{"formula": "the gas-phase ligand exchange MoCp(CO)2(NO) + Al(CH3)3 → Mo(CH3)(CO)2(NO) + Al(CH3)2Cp", "xc": "PW6B95-D3(BJ)//ωB97X-D3(BJ)", "remark": "not checked against measurements", "reaction enthalpy at 298 K [kJ/mol]": 224.7}